amorphous HfO<sub>2</sub> with 6.7 OH/nm², reaction O-H* + GeCl4 → O-GeCl3* + HCl, 1.19 nm² slab cell, gas phase at 10 Pa / transition-state theory on rev-vdW-DF2//r²SCAN+rVV10 (remark: this method missed its lab check on sticking probabilities; a higher saddle may lie on the way; one patch of a glass that a learned potential made; the saddle may be that of another motion) / E<sub>a</sub>(from adsorbed state, 250 °C) in the Arrhenius rate law 0.44 eV / log10[k(250 °C)/s⁻¹] for the adsorbed precursor state reacting 10.4 / decadic logarithm of the reaction probability per incident molecule at 250 °C -0.1
low-cristobalite SiO<sub>2</sub>(101) carrying 4.9 Si-H moieties per nm², reaction Mo(CO)6 → Mo(CO)5* + CO, 1.63 nm² slab cell, gas phase at 10 Pa / transition-state theory on ωB97M-V//r²SCAN+rVV10 (remark: r2SCAN+rVV10 missed its lab check on sticking probabilities; a lower path may exist; the saddle may be that of another motion) / E<sub>a</sub>(from adsorbed state, 250 °C) in the Arrhenius rate law 1.42 eV / log10[k(250 °C)/s⁻¹] for the adsorbed precursor state reacting -0.4 / log k<sub>b</sub> (base 10, backward reaction, s⁻¹) at 250 °C 8.0 / decadic logarithm of the reaction probability per incident molecule at 250 °C -13.6